{"formula": "Li2BiNbO6", "sg": "Fm-3m", "xc": "PET-OMat-S (machine-learned potential)", "min. optical phonon freq. at Γ (imag. as negative) [cm^-1]": -227.7}
{"formula": "HfSSe", "sg": "C2/m", "case": "[010], [100] shear strain component = +3.6%", "xc": "rev-vdW-DF2", "min. optical phonon freq. at Γ (imag. as negative) [cm^-1]": 56.44}